Simulation summary

When thermal ALD of Mo on Mo(110) from MoHCp(CO)3, then CH3CH(CH3)OH (doses: 10 Pa for 2 s then 100 Pa for 10 s, with 5 s purges) is calculated with a mean-field microkinetic model on r²SCAN+rVV10//rev-vdW-DF2 (worse than guessing on published processes) (remark: this model missed its lab check; the model has no sink for the precursor's carbon, so any that stays limits growth; no growth of Mo, with solid C favoured; that may be false, as this functional puts deposition too far uphill; not yet steady), the net Mo gain per ALD cycle at a substrate temperature of 200 °C is 0.013 atoms/nm².